With DFT-r2SCAN, we obtain for Sc2TiCo5B2 (scandium titanium cobalt boride) (P4/mbm) an enthalpy of formation of -0.47 eV atom⁻¹.
With DFT-r2SCAN, we obtain for the (021) surface of ScPdZn intermetallic (Cmcm) an E_surf of 1.46 J/m^2.
With DFT-PBEsol, we obtain for the (210) surface of Zr2N (P42/mnm) an E_surf of 2.15 J/m^2.
Calculations on the (102) surface of K2WSe4 (Pnma) with r2SCAN+rVV10 yield an E_surf of 0.25 J/m^2.